First-principles data

When PbCdSTe (R3m) is calculated with MS1, the average electron effective mass is 0.38 m_e.